First-principles data

formula & symmetry & functional & extinction coefficient κ of the film at a wavelength of 365 nm & n_film(365 nm) \\
\hline
La2GaSi & P2_1/m & r2SCAN, with independent particles & 2.53 & 2.21 \\
PrPd4Sb2 & P42/mnm & r2SCAN, with independent particles & 2.06 & 2.10 \\
Dy2Ru3Ga9 & Cmcm & r2SCAN, with independent particles & 2.71 & 3.27 \\
Tl2Ru2O7 & Fd-3m & r2SCAN with the gap of HSE06, with independent particles & 1.53 & 2.52 \\
anti-ThCr2Si2-type Er2BiO2 & I4/mmm & r2SCAN, with independent particles & 0.69 & 2.85 \\
lanthanum dititanate & C2/m & r2SCAN with the gap of HSE06, with independent particles & 0.00 & 2.02 \\
CaPdGe & Pnma & r2SCAN, with independent particles & 2.02 & 1.85 \\
double perovskite tricalcium tungstate & - & r2SCAN with the gap of HSE06, with independent particles & 0.00 & 2.18 \\